DFT results

At the optB88-vdW//r²SCAN+rVV10 level, the reaction O-H* + BuCHCH2 → O-(BuCHCH2·H)* (BuCHCH2 = 1-hexene) on amorphous HfO2 surface bearing 6.7 OH groups per nm² (supercell area of 1.19 nm²) (remark: not checked against measurements; includes a surface proton's move; one patch of a glass that a learned potential made) shows an adsorbed-product state energy with respect to the isolated reactants (with annealing of the surface) of -0.69 eV.

At the rev-vdW-DF2 level, the decomposition of surface-bound CH3CC(O)CCHCHC to surface-bound CH2CC(O)CCHCHC and hydrogen adatom on Ir(111) (remark: not checked against measurements) shows a reaction energy at infinite separation of the adsorbed species of -0.24 eV.

According to rev-vdW-DF2//r²SCAN+rVV10, the reaction [CO2]H* + RuO4 → [CO2]ORuO2(OH)* at a full inhibitor layer of HCOOH (bound by HCOOH + OH* → CHO2* + H2O; 4.1 per nm²) on amorphous SiO2 surface bearing 4.1 OH groups per nm² (supercell area of 1.45 nm²) (remark: not checked against measurements; one patch of a glass that a learned potential made; the slab has a lower form) has an adsorbed-product state energy with respect to the isolated reactants of -1.86 eV.

According to RPBE//rev-vdW-DF2, the surface reaction CH(ads) + O(ads) → OH(ads) + C(ads) on Ru(10-11) (remark: not checked against measurements) has a reaction energy at infinite separation of the adsorbed species of 0.57 eV.

At the rev-vdW-DF2 level, the reaction SiHN(CH3)2* → SiN(CH3)2* + H* on Si-terminated IrSi(011) (axes b < a < c) (remark: not checked against measurements) shows a reaction energy at infinite separation of the adsorbed species of 0.43 eV.

At the r²SCAN+rVV10//rev-vdW-DF2 level, the decomposition of surface-bound CH2NH to surface-bound CH2N and hydrogen adatom on Pt(111) (remark: not checked against measurements) shows a reaction energy at infinite separation of the adsorbed species of 0.01 eV.

According to rev-vdW-DF2, the decomposition of surface-bound CH3CO to surface-bound CH2CO and hydrogen adatom on Co(0001) (remark: not checked against measurements) has a reaction energy at infinite separation of the adsorbed species of 0.13 eV.

At the optB88-vdW//r²SCAN+rVV10 level, the reaction MoCl5 → MoCl4* + Cl* at a full inhibitor layer of benzenethiol (bound by PhSH → C6H5* + S* + ½ H2; 2.0 per nm²) on bare Mo(110) surface (supercell area of 1.54 nm²) (remark: not checked against measurements; other bonds change too; the inhibitors move aside, over an unknown barrier) shows an adsorbed-product state energy with respect to the isolated reactants of -3.77 eV.

At the rev-vdW-DF2 level, the reaction SiClI3* → SiClI2* + I* on Si-terminated ZrSi2(021) (axes c < a < b) (remark: not checked against measurements) shows a reaction energy at infinite separation of the adsorbed species of -1.75 eV.

At the RPBE//rev-vdW-DF2 level, CH3C(CH2)CH3* dissociation to CH3C(CH2)CH2* + H* on the Al3Sc(111) surface exposing both Al and Sc (remark: not checked against measurements) shows a reaction energy at infinite separation of the adsorbed species of 0.16 eV.

According to r²SCAN+rVV10//rev-vdW-DF2, the conversion of adsorbed Ti(NH)I to adsorbed Ti(HI)N on the N/Ti-terminated TiN(100) surface (remark: this method puts whole depositions too far uphill) has a reaction energy at infinite separation of the adsorbed species of 3.04 eV.

According to RPBE//rev-vdW-DF2, the reaction HfN* → Hf* + N* on Hf/N-terminated HfN(100) (remark: this method puts whole depositions too far uphill; the program warned about an electronic state) has a reaction energy at infinite separation of the adsorbed species of 3.06 eV.

According to optB88-vdW//r²SCAN+rVV10, the reaction C2H3O2* + H2O → AcOH + OH* at a full inhibitor layer of acetic acid (bound by AcOH → C2H3O2* + ½ H2; 7.4 per nm²) on bare W(110) surface (supercell area of 1.48 nm²) (remark: r2SCAN+rVV10 missed its lab check on layers' densities and losses) has an adsorbed-product state energy with respect to the isolated reactants of 1.00 eV, a reaction energy including product desorption, relative to the separated reactants of 1.14 eV, a ΔE_rxn (separated reactants → separated products, surface annealed) of 0.64 eV and a byproduct desorption energy, E_des of 0.15 eV.

At the r²SCAN+rVV10 level, the etch step *TiCl + *Cl → TiCl2(g) (the Ti is an adatom, and takes Cl from the terrace) on Ti(0001) with 0.8 Cl/nm² on the terrace (cell area 1.19 nm²) (remark: not checked against measurements; r2SCAN+rVV10's magnetism here may be an artefact) shows a reaction energy to the adsorbed products, before desorption of 0.13 eV and a ΔE_r to the lowest-energy adsorbed product found of 0.07 eV.

At the rev-vdW-DF2//r²SCAN+rVV10 level, the reaction SiHCl3(g) → SiHCl2* + Cl* (dissociative adsorption; SiHCl2 goes to the Si atom and Cl to the Sb atom) at the two atoms of one dimer (bare Si and bare Sb) on hydrogen-passivated (2×1) reconstruction of the silicon (001) surface, outside the reaction site (surface supercell of 2.36 nm²) (remark: not checked against measurements; other bonds change too; the surface rearranged as it relaxed) shows an E(product) − E(separated reactants) of -0.14 eV.

According to rev-vdW-DF2, the decomposition of surface-bound Rh(CH2CHCHCH2) to surface-bound Rh(CH2CHCCH2) and hydrogen adatom on Rh(211) (remark: this method puts whole depositions too far uphill) has a reaction energy at infinite separation of the adsorbed species of 0.15 eV.